| Formula | Case | Theory | Remark | Calculated band gap of the undoped host [eV] |
|---|---|---|---|---|
| As-doped Si (Fd-3m, 3.12 at.% substitutional As, 1.5×10²¹ cm⁻³) | regularly spaced neutral dopants, constrained to the pristine r2SCAN cell, no SO coupling | LAK on r²SCAN geometries | not checked against measurements | 1.137 |